Simulation summary

compound	case	theory	remark	trap charge state in equilibrium with E_F at E_v of 4H-SiC [e]	equilibrium charge state at E_F = E_C in 4H-SiC [e]
hydrogen interstitial near the interface of nitrided SiO2 on polar 4H-SiC surfaces	defect 0.3 Å deep in amorphous SiO2 from interface no. 2, nitridated SiO2 on the C face of (000-1) 4H-SiC, bonding to 1 N at net charge +1 and 1 C at -1	HISS	one site in one model; shallow levels aren't counted; includes a wider rearrangement of the stack; its rebonding leaves an atom further out short of a bond	1	-1
missing Si atom near the Al2O3/4H-SiC(0001) interface	in 4H-SiC at a depth of 4.0 Å from its C-face (000-1) interface with Al2O3 (no. 2), 4 C in the site's first shell	TASK	one site in one model; shallow levels aren't counted; the defect moves or rebonds away from this site; includes a wider rearrangement of the stack; involves a charge that breaks a bond of the interface's own	2	-3